At the r2SCAN+rVV10 level, Ho2GaTe (Cmcm) shows a bulk modulus B of 73 GPa. According to r²SCAN, HoMnAl (Imma) has a mean atomic volume of 19.6 Å^3/atom.